[r²SCAN] IrLa6NPt2 in P2_1/c: distance between the nearest lanthanum and nitrogen atoms = 2.56 Å, distance between the nearest lanthanum and iridium atoms = 2.83 Å, distance between the nearest lanthanum and platinum atoms = 2.95 Å
[r²SCAN] CoCr2Mn in Pmmm: closest Cr–Cr contact distance = 2.51 Å, distance between the nearest manganese and cobalt atoms = 2.51 Å
[r²SCAN+rVV10] ordered Rb0.5K0.5Te in P-62m: closest Te–Te contact distance = 2.79 Å, distance between the nearest potassium and tellurium atoms = 3.57 Å, distance between the nearest rubidium and tellurium atoms = 3.65 Å
[r²SCAN+U] Li2MnO8P2V in P2_1/m: distance between the nearest phosphorus and oxygen atoms = 1.52 Å, distance between the nearest lithium and oxygen atoms = 2.09 Å, distance between the nearest vanadium and oxygen atoms = 2.12 Å, distance between the nearest manganese and oxygen atoms = 2.13 Å
[r²SCAN+U] Ra2CrF6 in Cmce: distance between the nearest chromium and fluorine atoms = 1.96 Å, distance between the nearest radium and fluorine atoms = 2.68 Å
[r²SCAN] HfPdAl in P-62c: distance between the nearest palladium and aluminum atoms = 2.55 Å, distance between the nearest hafnium and palladium atoms = 2.77 Å
[r²SCAN] RaReF6 in R-3m: distance between the nearest rhenium and fluorine atoms = 1.96 Å, distance between the nearest radium and fluorine atoms = 2.86 Å
[r²SCAN] F9Na2Rb3Rh in P-3m1: distance between the nearest rhodium and fluorine atoms = 1.92 Å, distance between the nearest sodium and fluorine atoms = 2.16 Å, distance between the nearest rubidium and fluorine atoms = 2.74 Å